DFT results

amorphous phase of In-Ga-Zn-O with 1:4:1 cation stoichiometry, Ga atom (bonded to 4 O at 1.84 to 1.88 Å), sample 8, generated by quenching, no defect introduced / r²SCAN (remark: such values missed their lab check; a learned potential made the glass) / C_Q(⁷¹Ga): 19.5 MHz / EFG asymmetry parameter η: 0.74
amorphous Ga2O3 (a-Ga2O3), Ga atom (with a share of the trapped electrons; neighbours O at 1.88, 2.01, 2.04 and 2.34 Å; nearest metal Ga at 2.64 Å; 1.67 Å from the defect) at an O vacancy (charge 0; the missing O was bonded to 3 Ga; nearest metals Ga at 1.7 Å, Ga at 1.7 Å, Ga at 2.1 Å, Ga at 3.1 Å and Ga at 3.2 Å) / HSE06 on r2SCAN geometries (remark: such values missed their lab check; a learned potential made the glass) / C_Q(⁷¹Ga): -27.6 MHz / EFG asymmetry parameter η: 0.20
amorphous InGaO_x (In/Ga = 1/5), Ga atom (with a share of the trapped electrons; neighbours O at 1.86, 1.90 and 1.99 Å; nearest metal Ga at 2.41 Å; 3.02 Å from the defect) at interstitial H (charge -1; as a hydroxyl; nearest metals Ga at 2.6 Å, Ga at 2.7 Å, Ga at 2.8 Å, Ga at 2.9 Å and Ga at 3.0 Å) / LAK on r2SCAN geometries (remark: such values missed their lab check; a learned potential made the glass; metals trap two of the electrons, and in HSE06 such forms are almost never as stable as charge +1; includes a lasting rearrangement of the glass) / C_Q(⁷¹Ga): -27.2 MHz / EFG asymmetry parameter η: 0.78
amorphous Ga-Zn oxide (Ga:Zn = 5:1), Ga atom (bonded to 5 O at 1.83 to 2.05 Å), defect-free, quenched sample 4 / r²SCAN (remark: such values missed their lab check; a learned potential made the glass) / C_Q(⁷¹Ga): 13.4 MHz / EFG asymmetry parameter η: 0.29
amorphous Ga-Zn oxide (Ga:Zn = 2:1), Ga atom (bonded to 4 O; to 5 O without the defect; 2.72 Å from the defect) at interstitial H (charge -1; as a hydroxyl; nearest metals Ga at 2.3 Å, Zn at 2.5 Å, Ga at 2.7 Å, Zn at 2.8 Å and Ga at 2.9 Å) / HSE06 on r2SCAN geometries (remark: such values missed their lab check; a learned potential made the glass; metals trap two of the electrons) / C_Q(⁷¹Ga): -14.4 MHz
amorphous InGaO_x (In/Ga = 1/2), Ga atom (bonded to 6 O; 3.69 Å from the defect) at an O vacancy holding two H (charge 0; as two H on metals; the missing O was bonded to 3 Ga; nearest metals Ga at 1.9 Å, Ga at 2.3 Å, Ga at 2.4 Å, Ga at 2.9 Å and Ga at 3.0 Å) / r²SCAN (remark: such values missed their lab check; a learned potential made the glass) / C_Q(⁷¹Ga): -6.3 MHz / EFG asymmetry parameter η: 0.31